Calculated properties

r2SCAN molecular dynamics run on (110)-oriented molybdenum with 7.2 × 10¹⁴ hydrogen atoms/cm² added to its bare surface, recoil ejection of MoH from the surface, outward normal recoil on the MoH moiety as a whole, bridging ligands shared with neighbours included, surface coordination 10 Mo-Mo/1 Mo-H/2 H-Mo, Mo 1.11 Å down from the highest atom, 0.84 nm² surface cell, 0 K, 8.089 eV, one trajectory finished: polar angle of the outgoing velocity as the Mo comes free = 2 °, tangential kinetic energy of the molybdenum atom as it breaks free of the surface = 0.00 eV, total kinetic energy of the slab atoms at the moment the Mo comes clear = 0.30 eV, maximum slab-atom displacement d_max as the Mo clears the surface = 0.34 Å
HSE06//r2SCAN+rVV10 run on diamond(100)-(2×1), with one H on each dimer atom, after replacing 15.8 H per nm² by F, removal of one surface atom as CF2(g), 1.01 nm² cell (remark: not checked against measurements; an upper bound; its electronic state is in doubt) finished: energy cost of removal at the easiest site found, with any ligands abstracted from the surface = 8.45 eV
r2SCAN run on ordered Hf0.5Zr0.5O2 (Pc, monoclinic), Y–H defect pair (Y_Zr–H_i), total spin moment of 0 μB in the 0 charge state and 1 μB in the -1 charge state (remark: one charge is never the lowest (negative U); one charge would lose its carrier to a band; the host also self-traps holes; such energies were too low in their lab check) finished: vertical emission energy for recombination of a valence band hole with the defect in charge state -1 = 3.41 eV
r2SCAN+rVV10 run on Sb_4/β-Si3N4(10-10), NH2 density 4.5 nm⁻², NH density 4.5 nm⁻², adsorbed without reacting with the surface (remark: this method missed its lab check) finished: energy of the heaped or upright form relative to the flat-lying form = -1.16 eV
r2SCAN on r2SCAN+rVV10 geometries run on pristine Pd(111), surface Pd atom (bonded to 9 Pd, and to C of the adsorbate; 0.1 Å above the adsorbate-free surface's top heavy atom; one of 5 alike) beside reacted W(CO)6 (split into C5O5W (on Pd) and CO (on Pd)), at a coverage of 0.95/nm² (remark: other products may be lower) finished: net Bader charge of the palladium atom in the ground state = 0.07 e, final-state partial charge on Pd from Bader analysis, including the charge of the core hole = 0.26 e, initial-state ΔBE(Pd 3d5/2) range across like atoms (max − min) = 0.07 eV
r2SCAN run on amorphous In-Ga-Zn oxide (In:Ga:Zn = 2:1:2), In atom (neighbours O at 2.18, 2.18, 2.19 and 2.22 Å; H at 1.89 and 2.10 Å; nearest metal Zn at 3.00 Å; 1.89 Å from the defect) at an O vacancy holding two H (charge 0; as two H on metals; the missing O was bonded to 3 In and 1 Zn; nearest metals In at 2.0 Å, Zn at 2.1 Å, In at 2.2 Å, In at 2.3 Å and Zn at 3.6 Å) (remark: such values missed their lab check, which had only other elements; a learned potential made the glass) finished: ¹¹⁵In C_Q = -171 MHz, η_Q = 0.82
RPBE//rev-vdW-DF2 run on CO2 adsorbed on Rh(211) precovered with 9.4 CO per nm², 1.07 nm² cell (remark: the same calculation in rev-vdW-DF2 missed its lab check on clean surfaces) finished: adsorbate binding energy (negative = attractive) = 0.21 eV
ωB97M-V/C-PCM//B3LYP-D4 run on HF attack on a Si(OH)F2-OSiH3 cluster representing SiO2 with Si–O bond rupture in aqueous medium, 4 additional explicit water molecules, 1 M etchant, associative mechanism (remark: this method missed its lab check) finished: ΔG of the reactant complex vs. separated reactants (25 °C) = 25.4 kJ mol⁻¹, Gibbs free energy of the first transition state (Si-F bond formation and H transfer) relative to the separated reactants at 25 °C = 48.7 kJ mol⁻¹, Gibbs free energy change for forming the intermediate adduct from the separated reactants at 25 °C = 15.6 kJ mol⁻¹, G_rel of transition state 2 (H transfer and Si–O bond rupture, 25 °C, zero at the isolated reactants) = 35.5 kJ mol⁻¹, G_rel of the product complex (25 °C, reference: infinitely separated reactants) = 29.7 kJ mol⁻¹
r2SCAN run on P substituting for Si at the coincidence interface of tetragonal WSi2(110) with Ta-terminated WC-type TaN(0001), one solute atom per 0.71 nm², matched at 4:9 surface cells, rotated by 0.2°, TaN strained by 3.1% and 2.3% (remark: not checked against measurements; an idealized interface, with no sites tried inside the TaN) finished: E_seg at the most stable segregation site, relative to a substitutional site in bulk WSi2 (negative if bound) = -0.60 eV
r2SCAN molecular dynamics run on GaN (P6_3mc, hexagonal), recoil event initiated on the nitrogen sublattice, wurtzite phase, primary knock-on atom with 4 Ga nearest neighbors, 192-atom simulation cell, T = 0 K, initial velocity along [0.11 0.08 -0.19 -1], 10° from the vector to a nearest neighbor, aimed 0.3 Å wide of the Ga atom 1.9 Å ahead (remark: not checked against measurements) finished: displacement threshold T_d for residual damage of any type = 31.1 eV, threshold displacement energy for Frenkel pair formation (not necessarily involving the struck atom) = 31.1 eV
rev-vdW-DF2 run on HCHO adsorbate on Ir(111) precovered with ethylcyclopentadienyl at an areal density of 1.9 nm⁻², cell cross-section 1.61 nm^2 finished: d(C_ads–Ir_surf), shortest = 2.10 Å, d(O_ads–Ir_surf), shortest = 2.22 Å, intra-adsorbate C–H bond length = 1.10 Å, intra-adsorbate C–O bond length = 1.42 Å
r2SCAN run on amorphous Ga-Zn mixed oxide with a molar Ga-to-Zn ratio of 1:1, O atom (bonded to 2 Ga and 1 Zn; 2.63 Å from the defect) at an O vacancy holding one H (charge -1; as H on metal; the missing O was bonded to 2 Ga and 1 Zn; nearest metals Ga at 1.4 Å, Ga at 2.0 Å, Zn at 2.0 Å, Ga at 3.3 Å and Ga at 3.5 Å) (remark: such values missed their lab check; a learned potential made the glass; metals trap two of the electrons; includes a lasting rearrangement of the glass) finished: electric quadrupole coupling constant C_Q of the O-17 nucleus = 5.65 MHz, η_Q = 0.15
PBEsol ΔSCF on r2SCAN+rVV10 geometries run on hydroxylated monoclinic ZrO2(-111), with 4.5 bridging OH per nm², Cl atom (in Cl3Ti; bonded to Ti, and to Zr of the surface; Cl-Ti 2.36 Å, Cl-surface Zr 2.72 Å) of the adsorbed product of the step O-H* + TiCl4 → O-TiCl3* + HCl, coverage 0.75 per nm² (remark: its lab check passed, but had no case like this; the product may have lower forms) finished: Cl 2p3/2 binding energy (referenced to the vacuum level of the adsorbate-free surface, calibrated to one measured line) = 203.91 eV
HSE06 ΔSCF on r2SCAN geometries run on AlN, Y–vacancy defect pair (Y_Al–V_N), charge +1, atom: Y with 4 N at 2.15 to 2.85 Å, part of the defect (remark: such values missed their lab check, which had only other elements) finished: Y 3d core-level shift with respect to Y_Al in the 0 charge state = 0.90 eV
PBEsol on r2SCAN+rVV10 geometries run on orthorhombic (Pca2_1) Hf0.5Zr0.5O2(001) ferroelectric capacitor with W(110) electrodes at zero bias, 8 cation planes thick, ordered alloy, bcc W strained to fit the film, single domain, polarization counted from cubic fluorite, with Ge in place of all the outermost cations at its top interface (remark: not checked against measurements; an interface reacted; such voltages were far off in lab checks, mostly with the wrong sign) finished: built-in voltage (Φ_Bn,top − Φ_Bn,bottom)/q at D = 0 = 0.31 V
r2SCAN molecular dynamics run on α-cristobalite SiO2(101) at 4.9 single silanols nm⁻² after addition of HCl (2.5 nm⁻²), one impact of a neutral 50 eV Ar atom, incident along the normal, aimed at a point 0.1 Å from the highest Si atom, on a line that passes 1.16 Å from H 0.5 Å above the top and 0.81 Å from O 0.1 Å below the top, slab at 0 K, depths below the host's highest atom, negative above it (remark: one trajectory, not a mean) finished: projectile d_NN (t = 22.9 fs) = 1.60 Å, projectile d_NN (t = 28.7 fs) = 1.80 Å, projectile d_NN (t = 75.3 fs) = 2.82 Å, projectile d_NN (t = 126.3 fs) = 3.19 Å, projectile d_NN (t = 180.5 fs) = 2.81 Å, projectile d_NN (t = 254.9 fs) = 3.53 Å